Simulation summary

Calculations on an O atom (bonded to 2 Ga and 2 Zn; to 1 In, 2 Ga and 1 Zn without the defect; 3.34 Å from the defect) at an O vacancy holding one H (charge -1; as H on metal; the missing O was bonded to 1 In, 1 Ga and 1 Zn; nearest metals Zn at 1.8 Å, In at 1.8 Å, In at 2.8 Å, In at 2.9 Å and Ga at 3.1 Å) in amorphous In-Ga-Zn-O (In:Ga:Zn = 4:2:3) with HSE06 on r²SCAN geometries (remark: such values missed their lab check; a learned potential made the glass; metals trap two of the electrons, and in HSE06 such forms are almost never as stable as charge +1) yield a nuclear quadrupole coupling constant C_Q of ¹⁷O of -2.53 MHz.

Calculations on the reaction F* + SiMe3(NMe2) → NMe2* + SiMe3F (SiMe3(NMe2) = (dimethylamino)trimethylsilane) on amorphous HfO₂ with a surface F density of 6.7 nm⁻² (surface cell area 1.19 nm²) with optB88-vdW//r²SCAN+rVV10 (remark: not checked against measurements; one patch of a glass that a learned potential made; the slab has a lower form) yield an energy of the adsorbed products relative to the separated reactants of -0.56 eV, a reaction energy between isolated reactants and isolated products of -0.03 eV and a desorption energy E_des of the gas-phase product of 0.53 eV.

Calculations on the Cu_Ni substitutional defect at the (011) twin boundary in MnP-type NiSi (Ni substitutional site, 2.7 Å off the boundary plane, 1 solute/0.66 nm²) with r2SCAN (remark: not checked against measurements) yield a solute binding energy relative to a substitutional site in bulk NiSi, negative if bound of -0.03 eV.

Calculations on hydrogen interstitial near the heterointerface of an amorphous Al₂O₃ film on amorphous InGaZn₄O₇ (3.9 Å inside a-InGaZn₄O₇ from interface 2, coordinated by 1 O (q = +1) or by 1 In and 1 Zn (q = -1)) with HISS (remark: one site in one model; a metastable level in HSE06; its depth differs with its charge; the same calculation in HSE06 missed its lab check) yield a 0/-1 trap level above the valence band edge of amorphous InGaZn₄O₇ of 1.56 eV.

Calculations on Ru self-diffusion along the coincidence interface of Ru(0001) with β-Si3N4(0001) (coincidence-site match of 25:3 surface cells, θ = 30°, Si₃N₄ strain 2.6%, 2.6%) with PBEsol (remark: the same calculation in r2SCAN missed its lab check; an idealized interface) yield a Ru monovacancy formation energy of 1.15 eV and a Ru self-interstitial atom formation energy of 1.83 eV.

With ωB97M-V/SMD//B3LYP-D4 with no outer waters, we obtain for aqueous [In(C5H10NO2S)(H2O)4]²⁺ (pentagonal bipyramidal, singlet, ligand bound by 1 amine N, 1 carboxyl O and 1 thioether S; ligand, in any protonation state: L-methioninate) an IAO-derived charge on the indium atom of 1.47 e, an intrinsic atomic orbital charge on the L-methioninate ligand of -0.13 e, a mean IAO charge of the aqua ligands of 0.17 e and a highest IAO charge on any H atom of 0.444 e.

Calculations on Ru-site Be at the (111) ISF in Ru (#225) with r²SCAN (VASP) yield a relaxation volume far from the fault of -2.9 Å^3.

Calculations on an O atom (bonded to 1 In, 1 Ga and 2 Zn; 3.96 Å from the defect) at interstitial H (charge +1; as a hydroxyl; nearest metals Ga at 2.3 Å, Ga at 2.7 Å, Zn at 2.7 Å, In at 2.8 Å and Zn at 3.0 Å) in melt-quenched amorphous InGaZnO₄ (quench rate 270 K/ps) with LAK on r²SCAN geometries (remark: such values missed their lab check; a learned potential made the glass) yield a nuclear quadrupole coupling constant C_Q of ¹⁷O of -2.86 MHz.

With r2SCAN, we obtain for an O atom (bonded to 2 In and 1 Ga; 2.99 Å from the defect) at interstitial H (charge +1; as a hydroxyl; nearest metals Ga at 2.4 Å, Ga at 2.5 Å, In at 2.5 Å, Ga at 2.8 Å and Ga at 2.9 Å) in non-crystalline In-Ga oxide of metal composition In:Ga = 1:5 (remark: not checked against measurements; a learned potential made the glass; without the cell's charged background, about 0.2 eV higher per unit of positive charge; with the core hole its sign may differ) a ΔEB(O 1s, initial state) with respect to the pristine-film O average of 0.06 eV and an initial-state O 1s core-level binding energy shift relative to the same atom in the defect-free structure of 0.15 eV.

With r²SCAN with a full core hole, we obtain for an O atom (neighbours Ga at 1.84 Å (which has 4 O), Zn at 2.04 Å (4 O), Zn at 2.06 Å (4 O), In at 2.20 Å (6 O); 3.68 Å from the defect) at an O vacancy (charge +2; the missing O was bonded to 2 In, 1 Ga and 1 Zn; nearest metals In at 2.0 Å, Zn at 2.2 Å, Ga at 2.3 Å, In at 2.7 Å and Zn at 3.3 Å) in amorphous In-Ga-Zn oxide (In:Ga:Zn = 1:3:6) (1 eV broadening, energy scale calibrated to ZnO's measured peak) (remark: such values missed their lab check; a learned potential made the glass; includes a lasting rearrangement of the glass) a leading-edge position of the O K-edge XAS at σ_abs = 0.25 Mb of 532.48 eV, a centre of gravity of the oxygen K-edge X-ray absorption spectrum over 528–548 eV of 538.61 eV, an oxygen K-edge absorption peak energy (1st of 3 peaks) of 534.5 eV, an absorption peak position E_peak at the O K edge (peak 2 of 3) of 537.4 eV and an O K-edge photoabsorption peak location (no. 3 of 3) of 542.5 eV.

With PBE0-D3(BJ)//ωB97X-D3(BJ), we obtain for neutral loss of CO on electron ionization of gaseous Co(CO)₃(NO) (products: Co(CO)₂(NO)⁺ + CO + 2 e⁻) (remark: not checked against measurements) a 0 K thermochemical threshold energy of 9.02 eV.

With detailed balance with unit sticking on r²SCAN+rVV10//rev-vdW-DF2, we obtain for CH₃CHCH₂ on the (111) surface of molybdenum (remark: the same calculation in rev-vdW-DF2 missed its lab check on binding energies) a log10 k_des(200 °C) in s⁻¹ of -1.3, a log10 k_des(300 °C) in s⁻¹ of 1.9 and a log10 k_des(400 °C) in s⁻¹ of 4.2.

With r²SCAN+rVV10, we obtain for a free-standing (001) film of 6 cation layers cut from polar orthorhombic (Pca21) Hf0.5Zr0.5O2 (polar axis c, Hf and Zr in alternate planes, 1×2 cell, with 2 × (OH⁻ added on the positive face and H⁺ added on the negative face), doped with 2 N for O and 1 O vacancy per 53 Å² cell, dopants in the outermost cation layer at the polarization's negative face) (remark: not checked against measurements; includes a lasting rearrangement of the host; sensitive to the arrangement of H) a ΔE_vac(doped) − ΔE_vac(undoped) with ΔE_vac taken as positive minus negative polar face of -1.06 eV.

With RPBE//rev-vdW-DF2, we obtain for cyclo[CH2CH2CH2CH2CH2] adsorbed on Si-terminated CoSi2(111) (remark: the same calculation in rev-vdW-DF2 missed its lab check) an energy of adsorption (negative = exothermic) of 0.21 eV and a formation energy w.r.t. CH₄(g) + H₂(g) of 4.31 eV.

With r2SCAN, we obtain for an In atom (bonded to 5 O; 3.93 Å from the defect) at interstitial H (charge -1; as H on metal; nearest metals Zn at 1.6 Å, In at 1.9 Å, Zn at 2.7 Å, Zn at 2.8 Å and Zn at 2.8 Å) in non-crystalline In-Zn oxide of metal composition In:Zn = 1:2 (remark: not checked against measurements; a learned potential made the glass; the structure isn't a minimum in HSE06; usually not the lowest form at this charge; without the cell's charged background, about 0.2 eV higher per unit of positive charge; with the core hole its sign may differ) a ΔEB(In 1s, initial state) with respect to the pristine-film In average of -0.17 eV and an initial-state In 1s core-level binding energy shift relative to the same atom in the defect-free structure of 0.02 eV.

With r2SCAN, we obtain for Ir on Si's site in alpha-quartz SiO2 (P3221) (net spin 3 μB at charge 0 and 2 μB at charge -1, in a metastable form at charge -1) (remark: from an extrapolated curve; such barriers missed their lab check, and real ones can be far lower) an electron capture barrier Eb (classical, CCD, initial charge state q = 0) of 1.37 eV.

With ωB97X-D3(BJ), we obtain for gaseous Ga(C2H5)F2 a total dipole moment of 3.73 D.

With PBEsol on HSE06 geometries, we obtain for an O vacancy (charge +2; 0.7 Å into the amorphous SiO2 from the interface; nearest its centre are O at 2.1 Å, O at 2.4 Å and Hf at 2.5 Å) in a stack of orthorhombic Hf0.5Zr0.5O2(100) on amorphous SiO2 (remark: atoms' shifts narrowly missed their lab check; one small model of the interface; the alloy is an ordered stand-in; atoms move off their sites) a defect-induced chemical shift of the oxygen 1s binding energy (initial state, one atom, higher-valued of 2 environments at 3.2 Å from the defect centre) of 0.69 eV, a defect-induced initial-state ΔEB(Zr 3d) for one atom at a distance of 3.4 Å from the defect center of 0.33 eV, a mean initial-state O 1s core-level shift (CLS) in binding energy due to the defect for 2 atoms at 3.5 Å from its centre of 0.47 eV and a defect-induced initial-state ΔEB(Si 2p) for one atom at a distance of 3.7 Å from the defect center of 0.38 eV.

With PBEsol, we obtain for Au on Sn's site in rutile SnO2 (P42/mnm) (charge +1) an on-site force constant of Au along the softest direction of 36.6 eV/Å², an Au self-force constant in the principal direction of intermediate stiffness of 39.3 eV/Å² and a largest eigenvalue of the on-site force-constant matrix of Au of 50.9 eV/Å².

Calculations on monoclinic (P21/c) ZrO2 with La on 6.25% of the cation sites, Gd on 6.25% of the cation sites and compensating vacancies on 3.12% of the O sites (stress-free, one quasi-random Zr28La2Gd2O62 cell) with r2SCAN yield a tr(ε^S)/3 (static, relative) of 21.1, a lowest principal static κ at fixed strain of 18.0, an intermediate principal low-frequency dielectric constant at constant strain, ionic plus electronic of 21.8 and a largest principal static dielectric constant at fixed strain of 23.4.

Calculations on the reaction [C5H7O2]* + Ru(tmm)(CO)3 → [C5H7O2]Ru(tmm)(CO)2* + CO (Ru(tmm)(CO)3 = tricarbonyl(trimethylenemethane)ruthenium) at a full inhibitor layer of acetylacetone (enol) (bound by Hacac + OH* → C5H7O2* + H2O; 3.6 per nm²), less one molecule per cell, on amorphous Al₂O₃ with 7.2 OH per 100 Å² of surface (surface cell area 1.11 nm²) with rev-vdW-DF2//r²SCAN+rVV10 (remark: not checked against measurements; one patch of a glass that a learned potential made; the slab has a lower form) yield an energy of the adsorbed products relative to the separated reactants of 0.86 eV and a reaction energy between isolated reactants and isolated products of 0.99 eV.

With transition-state theory on optB88-vdW//r²SCAN+rVV10, we obtain for the reaction Ta(NMe2)5 → Ta(NMe2)4* + NMe2* (Ta(NMe2)5 = pentakis(dimethylamido)tantalum) on clean tungsten (110) surface (A = 1.13 nm², P = 10 Pa) (remark: r2SCAN+rVV10 missed its lab check on sticking probabilities; the adsorbed molecule has a nearly broken bond) an Arrhenius activation energy of the reaction from the adsorbed state at 250 °C of 0.00 eV and a common logarithm of the forward reaction rate coefficient (per second, from the adsorbed state) at 250 °C of 12.4.

With LC-ωPBE-D3(BJ)/SMD//B3LYP-D4, we obtain for the aqueous reaction HF + H15FOSi10 (SMILES O[Si]1(F)[SiH]2[SiH2][SiH]3[SiH2][SiH]([SiH2]2)[SiH2][SiH]1[SiH2]3) → H16F2OSi10 (SMILES O[Si](F)(F)[SiH]1[SiH2][SiH]2[SiH2][SiH2][SiH2][SiH]([SiH2]2)[SiH2]1) (in pure water, 1 M undissociated molecules, continuum solvation only) (remark: checked against only a few measurements; the continuum hydrates HF too weakly) a ΔG_rxn at 25 °C of -94.8 kJ/mol.

With rev-vdW-DF2//r²SCAN+rVV10, we obtain for the reaction HfCl4 → HfCl3* + Cl* at a full inhibitor layer of acetylacetone (enol) (bound by Hacac → C5H7O2* + ½ H2; 2.4 per nm²), less one molecule per cell, on clean platinum (111) surface (surface cell area 1.67 nm²) (remark: not checked against measurements; from a constrained structure, not a true saddle) an ETS relative to the separated reactants of -1.33 eV, an activation energy Ea referenced to the adsorbed state of 0.32 eV and a ΔETS, inhibited minus uninhibited surface, each at its best site of -0.13 eV.

With B3LYP-D4/C-PCM with no outer waters, we obtain for aqueous-phase [Al(C₃H₂O₄)(H₂O)₄]+ (octahedral, singlet, ligand bound by 2 carboxyl O; ligand, in any protonation state: malonate) a shortest Al–O(carboxyl) bond length of 1.828 angstrom, a length of the longest aluminum–carboxyl oxygen bond of 1.836 angstrom, a minimum Al–O(H2O) bond distance of 1.924 angstrom and a max. aluminum–water bond length r(Al–Ow) of 1.947 angstrom.

With r²SCAN-D4/SMD//B3LYP-D4 with 12 explicit outer waters, we obtain for the aqueous equilibrium [Ti(OH)4(H2O)2] + C2H5NO2 ⇌ [Ti(C2H4NO2)(OH)3(H2O)] + 2 H2O (ligand, in any protonation state: acetohydroxamate) (remark: not checked against measurements, and ωB97M-V/SMD's mean absolute error on binding constants is 1.8 log units) a common logarithm of the reaction equilibrium constant at 25 °C of 11.6.

With B2GP-PLYP-D3(BJ)//ωB97X-D3(BJ), we obtain for the SiCl⁻ + SiH₃O channel of dissociative attachment to SiCl(OSiH₃) in the gas phase (remark: not checked against measurements) a 0 K thermochemical threshold energy of 4.36 eV.

With ωB97M-V//r²SCAN+rVV10, we obtain for MeNH2 adsorbed on bare Ge(100), with buckled dimers (p(2×2)) (non-dissociative adsorption, θ = 0.78 nm⁻²) (remark: the same calculation in r2SCAN+rVV10 missed its lab check) an adsorption energy, defined as E(adsorbate/surface) − E(surface) − E(free adsorbate) of -1.58 eV.

Calculations on the reaction Mo(CO)6 → Mo(CO)5* + CO on β-phase Si₃N₄(0001) covered by 6.0 OH and 6.0 NH per nm² (surface cell area 1.50 nm²) with r²SCAN+rVV10 (remark: the slab has a lower form) yield a q_Bader of the reacting O atom at the transition state of -1.48 e, a q_Bader of the reacting Mo atom at the transition state of 1.43 e and a q_Bader of the reacting C atom at the transition state of 1.09 e.

With scalar-relativistic r²SCAN, we obtain for an isolated pair of neutral O and Zn atoms (lowest electronic state found, classical scattering by the repulsive part of the potential, O striking Zn at rest, by laboratory energy) (remark: not checked against measurements) a −(1/N)(dE/dx)_n at E = 124 eV of 87.6 eV Å², a −(1/N)(dE/dx)_n at E = 373 eV of 150 eV Å², a −(1/N)(dE/dx)_n at E = 1245 eV of 243 eV Å² and a −(1/N)(dE/dx)_n at E = 3734 eV of 329 eV Å².

Calculations on interstitial hydrogen in amorphous indium gallium oxide (In:Ga = 1:1) (charge +1, hydroxyl O bonded to In at 2.22, 2.23 and 2.23 Å, next O at 1.59 Å from H) with r2SCAN (remark: a learned potential made the glass; this method's wavenumbers just missed their lab check) yield a harmonic ν(O-H) of 2672 cm^-1, a d_O-H of 1.019 angstrom and a net atomic charge of H from Bader analysis of 0.62 e.

Calculations on V_Ga-mediated Ge_Ga diffusion in beta-Ga₂O₃ (path: the lowest for long-range travel along one line, charge -2) with PBEsol (remark: not checked against measurements) yield a migration energy ΔEm of 2.80 eV, a migration volume ΔVm = ∂Em/∂P of -3.6 Å^3, a dE_m/dε for in-plane biaxial strain, (001) plane (ε > 0 in tension) of -9 meV/% and a strain derivative of the migration barrier for uniaxial stress along [100] (tensile strain positive) of 104 meV/%.